Relaxed structures from a DFT study of cleavage through a sheet of Mn on Mo sites in the (100) plane of Mo (Im-3m); 2.52 Mn per nm² or 1 per 4 primitive cells of the plane, neutral cell, cut between atomic planes 1.58 Å apart

They can include metastable forms, forms that only their symmetry keeps from distorting, and reference structures, such as a clean host or a free molecule. Many lattices were held, and may come from another functional. Learned potentials proposed many of the starting structures, and made any amorphous part.

A slab (1 Mn and 39 Mo atoms, net moment 4.1 μB), relaxed in r2SCAN with the first 8 atoms held:
40
Lattice="6.3028 0 0 0 6.3028 0 0 0 26.7" pbc="T T F"
Mo 1.576 1.576 12.553
Mo 4.727 1.576 12.553
Mo 1.576 4.727 12.553
Mo 4.727 4.727 12.553
Mo 0 0 14.128
Mo 3.151 0 14.128
Mo 0 3.151 14.128
Mo 3.151 3.151 14.128
Mo 1.402 1.403 6.365
Mo 4.9 1.746 6.365
Mo 4.553 4.553 6.369
Mo 1.746 4.9 6.365
Mo 3.161 0.009 7.798
Mo 3.14 3.14 7.798
Mo 0.009 3.161 7.798
Mo 6.294 6.295 7.801
Mo 1.573 1.573 9.407
Mo 4.73 1.578 9.408
Mo 1.578 4.73 9.408
Mo 4.724 4.725 9.409
Mo 3.15 0 10.963
Mo 3.15 3.15 10.957
Mo 0 3.15 10.963
Mo 6.3 6.3 10.969
Mo 1.579 1.579 15.721
Mo 4.726 1.576 15.719
Mo 1.576 4.726 15.719
Mo 4.726 4.727 15.719
Mo 3.153 0.001 17.247
Mo 0.001 3.153 17.247
Mo 6.301 6.302 17.248
Mo 3.152 3.152 17.314
Mo 1.561 1.561 18.894
Mo 4.742 1.563 18.891
Mo 1.562 4.743 18.891
Mo 4.74 4.741 18.891
Mo 3.156 0.015 20.228
Mo 0.015 3.156 20.228
Mo 6.287 6.287 20.248
Mn 3.154 3.154 20.5

A periodic cell of the crystal with a sheet of the guest (MnMo39), relaxed in r2SCAN with its height free:
{"group": "P4/mmm", "cell": {"a": 6.303, "c": 15.7}, "sites": [["Mn", "1d", 0.5, 0.5, 0.5], ["Mo", "1b", 0, 0, 0.5], ["Mo", "2e", 0, 0.5, 0.5], ["Mo", "2g", 0, 0, 0.1002], ["Mo", "2g", 0, 0, 0.3004], ["Mo", "2h", 0.5, 0.5, 0.1009], ["Mo", "2h", 0.5, 0.5, 0.3024], ["Mo", "4i", 0, 0.5, 0.1002], ["Mo", "4i", 0, 0.5, 0.3009], ["Mo", "4j", 0.2501, 0.2501, 0], ["Mo", "8r", 0.2501, 0.2501, 0.2008], ["Mo", "8r", 0.2514, 0.2514, 0.4011]]}

A periodic cell of the crystal with a sheet of the guest (MnMo39, net moment 2.9 μB), relaxed in r2SCAN with its height free:
{"group": "P4/mmm", "cell": {"a": 6.303, "c": 15.735}, "sites": [["Mn", "1d", 0.5, 0.5, 0.5], ["Mo", "1b", 0, 0, 0.5], ["Mo", "2e", 0, 0.5, 0.5], ["Mo", "2g", 0, 0, 0.1002], ["Mo", "2g", 0, 0, 0.2999], ["Mo", "2h", 0.5, 0.5, 0.1007], ["Mo", "2h", 0.5, 0.5, 0.3026], ["Mo", "4i", 0, 0.5, 0.1], ["Mo", "4i", 0, 0.5, 0.3003], ["Mo", "4j", 0.2501, 0.2501, 0], ["Mo", "8r", 0.2486, 0.2486, 0.3997], ["Mo", "8r", 0.2501, 0.2501, 0.2003]]}
